Calculated properties

| crystal | symmetry | case | method | remark | log₁₀ c_eq (dissolved He atoms per host atom, T = 100 °C) | log₁₀ c_eq (dissolved He atoms per host atom, T = 400 °C) | log₁₀ c_eq (dissolved He atoms per host atom, T = 800 °C) |
|---|---|---|---|---|---|---|---|
| Mo3Al | Pm-3n, no. 223 | He at an interstitial site, p(He) = 1 bar, compound formation neglected | r2SCAN+rVV10 on rescaled r2SCAN geometries | not checked against measurements | -75.4 | -44.5 | -30.1 |